Computed values

diffusion of the pair of substitutional Cu and a vacancy on Ru sites in bulk CsCl-type RuAl by DFT-PBEsol (remark: not checked against measurements) => Em 2.35 eV
Hf(NH2)Cp2 adsorbed on Hf/N-terminated HfN(100) by rev-vdW-DF2 => d_Hf–H of the adsorbed species 2.10 Å, d_C–H of the adsorbed species 1.17 Å, d_Hf–N of the adsorbed species 2.25 Å
Si–Si bond cleavage in the silicon cluster model SiH2(OH)-SiH3 by HF and H3O⁺ in aqueous solution, associative mechanism, 3 additional explicit waters, preformed etchant complex at 1 mol/L by DLPNO-CCSD(T)/CBS//B3LYP-D4 plus ωB97M-V/SMD solvation (remark: this method missed its lab check) => Gibbs free energy of activation ΔG‡ at 25 °C for the greatest climb from the reactants or any previously reached minimum 115.2 kJ mol⁻¹, log10 of the reaction rate per bond in 1/s from the Eyring equation at 25 °C with the preassociated etchant complex at 1 M -7.4
gaseous PtBr2, name: platinum dibromide by binary-encounter-Bethe (BEB) theory on G0W0 levels//ωB97X-D3(BJ) (remark: not checked against measurements) => total electron-impact ionization cross section Q_ion(100 eV) 14.0 Å², total electron-impact ionization cross section Q_ion(200 eV) 10.9 Å², total electron-impact ionization cross section Q_ion(500 eV) 6.28 Å², total electron-impact ionization cross section Q_ion(1000 eV) 3.78 Å²
MgZn3Se4 [P-43m], arsenic at an interstitial site (As(i)), chemically ordered alloy by hybrid DFT (HSE06) (remark: a lower state may be missing; the guest may have taken a host atom's site; the host's gap may be too narrow; this method missed its lab check) => (+3/+1) defect level above the top of the valence band 0.44 eV, (+3/+1) defect level below the bottom of the conduction band 2.20 eV
bare (0001)-oriented ruthenium surface, C atom (bonded to O and 2 C, and to Ru of the surface; C-O 1.39 Å, C-C 1.46 to 1.51 Å, C-surface Ru 2.32 Å; one of 2 alike) of intact adsorbed Ru(acac)3, θ = 0.63 nm⁻² by r2SCAN on r2SCAN+rVV10 geometries (remark: partly dissociated, with a bond stretched by over 18%) => ground-state Bader charge of C 0.46 e, QTAIM charge of C in the presence of the core hole, including the hole's charge -0.56 e, change in adsorbate Bader electron population from the ground state to the core-hole state (overestimates electron transfer) 0.93, initial-state C 1s CLS range over like atoms (max − min) 0.20 eV
amorphous In-Zn oxide (In:Zn = 1:2), O atom (bonded to 3 In and 1 Zn; 3.23 Å from the defect) at interstitial H (charge +1; as a hydroxyl; nearest metals Zn at 2.4 Å, Zn at 2.5 Å, Zn at 2.6 Å, Zn at 2.7 Å and In at 2.7 Å) by DFT (r2SCAN) (remark: not checked against measurements; a learned potential made the glass; without the cell's charged background, about 0.2 eV higher per unit of positive charge; with the core hole its sign may differ) => initial-state O 1s binding energy relative to the average for oxygen in the defect-free film -0.14 eV, initial-state contribution to the O 1s binding energy shift, referenced to the same atom with no defect present 0.04 eV
aqueous-phase scission of the germanium–oxygen bond in Ge(OH)3-OGe(OH)3 (a molecular model for GeO2) by H3PO4, 3 additional explicit water molecules, 1 M etchant, associative pathway, not the lowest path found by ωB97M-V/C-PCM//B3LYP-D4 (remark: this method missed its lab check) => Gibbs free energy of activation ΔG‡ at 25 °C for the greatest climb from the reactants or any previously reached minimum 45.1 kJ mol⁻¹